Computed values

Calculations on higher manganese silicide Mn4Si7 (+1.6% uniaxial strain along [001]) with LAK yield a calculated band gap of 1.0 eV. In the lab, unstrained Mn4Si7 (P-4c2) shows a band gap of 0.6 eV (from intrinsic conduction above 500 C, compositions MnSi1.73 to MnSi1.75).
Calculations on Al4Ir2Fe [I4/mmm] (on the lattice of FeCo2Al4) with WC yield a magnetic moment of 0.0 μB per atom.
Calculations on Al3Ni2Co3Ti2 [P4mm] (at 4 GPa) with DFT (PBEsol) yield a volume of 12 Å³ per atom.
With DFT (PBEsol), we obtain for Ge4SiC5 [Cm] (+1.5% uniaxial strain along [010], other dimensions held) an energy relative to the unstrained cell of 2.255 meV/atom and a uniaxial stress, positive in tension of 4.032 GPa.